formula; symmetry; theory; result
Bi2Pd3O8; C2/m; r2SCAN meta-GGA; "Pugh's ratio B/G 5.31; longitudinal speed of sound 4.59 km s⁻¹; v_t 1.78 km s⁻¹; v_m 2.02 km s⁻¹; θ_Debye 251 K; theoretical minimum κ_L 0.79 W/m-K"
Ba4Pt2I; R-3m; r²SCAN+rVV10; "shortest Ba–Pt distance 3.12 Å; shortest Ba–I distance 3.66 Å"